Calculated properties

## HfZrO4 (Pc), interstitial O next to interstitial O, polar orthorhombic phase, Hf and Zr in alternate (001) planes, charge +2, at a 3-fold site of O, C1 symmetry
r²SCAN results
remark: the structure may be metastable in r2SCAN
bond length O-O (the 3rd shortest at the defect, 96-site cell, one k-point): 1.476 Å
bond length O-O (the 2nd shortest at the defect, 96-site cell, one k-point): 1.464 Å
bond length O-O (the shortest at the defect, 96-site cell, one k-point): 1.458 Å
net spin moment: 0 μB

## α-cristobalite SiO2(101) with 4.9 Q³ silanols/nm², O atom (in C4H10InO3; bonded to O and C) of the adsorbed product of the step O-InEt2* + O3 → O-InEt(OOOEt)* (earlier: InEt3 binds at O-H and loses Et as C2H6), at a coverage of 0.61/nm²
r2SCAN+rVV10 results
remark: the product may have lower forms
bond length O-O: 1.45 Å
bond length O-C: 1.45 Å
height above the adsorbate-free surface's top heavy atom: 2.4 Å